AlGa2As3 (space group Imm2), (010) face, 12.2 Å film | HSE06@PBE | electron affinity χ 3.85 eV
θ-aluminum oxide (space group C2/m), (001) face, 22.0 Å film | DFT (PBE) | electron affinity χ 3.72 eV; vs lab value: Al2O3 (phase not stated): electron affinity = 1.35 eV
rock-salt magnesium telluride, (110) face, 12.5 Å film | DFT (r2SCAN) | electron affinity χ 3.93 eV
CdTl2GeTe4 (space group I-42m), (100) face, 8.3 Å film | PW91 | electron affinity χ 4.25 eV